## Ti₂Ni₃Si in P6₃/mmc, hexagonal, compare: mixture
LDA results
volume in LDA: 11.86 Å³ per atom
formation energy in LDA: -0.684 eV per atom
largest moment on an atom in LDA: 0.00 μB

## CrSi3 on amorphous Al2O3
r2SCAN results
remark: a learned potential made the glass; this method failed a lab check: effective work function on HfO₂
effective work function: 4.23 eV

## antifluorite-type Li₂O (111) with an Ag (111) overlayer
r2SCAN+rVV10 with HSE06 band edges results
electron barrier: 4.94 eV

## Cu₃ScO₆ in C2/m, monoclinic
r2SCAN results
density: 4.67 g/cm³
energy above competing phases: 129 meV/atom
cohesive energy: 4.58 eV/atom

## Pnma Ca2Si(001) on Pca21 HfO2(110)
r2SCAN+rVV10 results
work of separation: 1.93 J/m²
shortest distance across: 2.16 Å
interface dipole: 0.762 eV

## film of Ama2 Sr₂GeSe₄ (100) on I4̄2d CuGaS₂ (110)
r2SCAN+rVV10 with HSE06 band edges results
valence offset (film less substrate): -0.618 eV
conduction offset (film less substrate): -0.168 eV

## Fm3̄m ZrN (100)/Fm3̄m NaF (100) interface
r2SCAN+rVV10 results
shortest distance across: 2.37 Å
interface dipole: 2.10 eV

## Fm3̄m Cu (100)/R3̄ CaSnF₆ (112̄0) interface
r2SCAN+rVV10 results
shortest distance across: 2.08 Å
interface dipole: 0.809 eV